Sn3STe2 (space group P-3m1, #164), P-3m1 configuration, 17% heteroatomic pairs; DFT-r2SCAN (remark: doubtful: it includes the strain energy of another functional's geometry); energy measured from that of the P-3m1 ordering with an unlike-pair fraction of 33%: 0.424 meV/atom
Au2In6Sn (space group P-3m1, #164), P3m1 configuration, 33% heteroatomic pairs; DFT (LDA) (remark: doubtful: it includes the strain energy of another functional's geometry); energy measured from that of the P-3m1 ordering with an unlike-pair fraction of 33%: -0.244 meV/atom
ZrTi2N3 (space group P-3m1, #164), P3m1 configuration, 17% heteroatomic pairs; DFT-PBE (remark: doubtful: it includes the strain energy of another functional's geometry); energy measured from that of the P-3m1 ordering with an unlike-pair fraction of 33%: 1.340 meV/atom
In2AlP3 (space group P-3m1, #164), P3m1 configuration, 17% heteroatomic pairs; PET-OMAD-S (machine-learned potential); energy measured from that of the P-3m1 ordering with an unlike-pair fraction of 33%: 2.081 meV/atom
Ga3Te2S (space group P-3m1, #164), P3m1 configuration, 17% heteroatomic pairs; SCAN (remark: doubtful: it includes the strain energy of another functional's geometry); energy measured from that of the P-3m1 ordering with an unlike-pair fraction of 33%: -12.93 meV/atom
BaCa2F6 (space group P-3m1, #164), P3m1 configuration, 17% heteroatomic pairs; DFT-PBEsol; energy measured from that of the P-3m1 ordering with an unlike-pair fraction of 33%: -3.909 meV/atom
Zr4Nb2C3N3 (space group P-3m1), P-3m1 order with 17% unlike pairs; WC (remark: doubtful: it includes the strain energy of another functional's geometry); energy measured from that of the P-3m1 ordering with an unlike-pair fraction of 33%: 9.799 meV/atom